DFT results

FeCr2O4 (Fd-3m) | DFT-PBEsol | a-axis lattice constant: 8.270 Å | density: 5.257 g/cm³ | mean NN distance: 1.957 Å; vs measured: a = 8.375 Å (spinel, polycrystal, 298 K, nominal composition, possibly slightly Fe-rich, residual Cr2O3, XRD Rietveld refinement), density = 5.1 g/cm³ (chromite, spinel, specific gravity of mineral)